formula  space group  functional  energy of formation [eV/atom]
Ag6SbAsO8  P23  r2SCAN meta-GGA  -0.7